Ta_W in free-standing monolayer 2H-WS2 under 4% biaxial tensile strain
functional: dielectric-dependent range-separated hybrid r2SCAN
remark: a charge is only barely stable
stable charge state at midgap Fermi level: -1 e
most positive stable charge state: 1 e
most negative stable charge state: -1 e